Simulation summary

amorphous InGaZnO4, O atom (bonded to 4 In at 2.09 to 2.32 Å), defect-free, quenched sample 3
functional: r²SCAN with semicore states
remark: such values missed their lab check; a learned potential made the glass
quadrupole coupling C_Q of ¹⁷O: 3.73 MHz